Simulation summary

[r2SCAN+rVV10] vacuum-separated HfO2 (111) slab containing 5 cation planes and constructed from the non-centrosymmetric orthorhombic structure (space group Pca2_1), biaxially strained by +3%, positive and negative faces capped with OH⁻ and H⁺ respectively, 1 of each per 48 Å² cell, polar axis [001] (remark: not checked against measurements): average M–O_2c bond length on the positive polar face = 2.02 Å, ⟨q_Bader⟩ of O_2c at the positive polar surface = -1.30 e, average M–O_3c bond length on the positive polar face = 2.15 Å, ⟨q_Bader⟩ of O_3c at the positive polar surface = -1.33 e, average M–O_4c bond length on the positive polar face = 2.18 Å, ⟨q_Bader⟩ of O_4c at the positive polar surface = -1.34 e
[r2SCAN+rVV10] vacuum-separated ZrO2 (111) slab containing 5 cation planes and constructed from the non-centrosymmetric orthorhombic structure (space group Pca2_1), polar axis along c, 1×2 supercell, 1 O²⁻ transferred from the negative to the positive surface per 92 Å² (remark: not checked against measurements): average M–O_2c bond length on the positive polar face = 2.01 Å, ⟨q_Bader⟩ of O_2c at the positive polar surface = -1.27 e, average M–O_3c bond length on the positive polar face = 2.16 Å, ⟨q_Bader⟩ of O_3c at the positive polar surface = -1.34 e, average M–O_4c bond length on the positive polar face = 2.23 Å, ⟨q_Bader⟩ of O_4c at the positive polar surface = -1.36 e
[r2SCAN+rVV10] vacuum-separated Hf0.5Zr0.5O2 (111) slab containing 5 cation planes and constructed from the non-centrosymmetric orthorhombic structure (space group Pca2_1), polar axis c, Hf and Zr in alternate planes, with 1 × (O²⁻ added on the positive face and O²⁻ taken off on the negative face) per 45 Å² cell (remark: not checked against measurements; it may have no barrier to the lower form; only metastable): average bond length of 2-fold coordinated O at the negative polar surface = 2.00 Å, average Bader charge of O bonded to 2 cations at the negative polar face = -1.31 e, average bond length of 3-fold coordinated O at the negative polar surface = 2.19 Å, average Bader charge of O bonded to 3 cations at the negative polar face = -1.35 e, average bond length of 4-fold coordinated O at the negative polar surface = 2.19 Å, average Bader charge of O bonded to 4 cations at the negative polar face = -1.36 e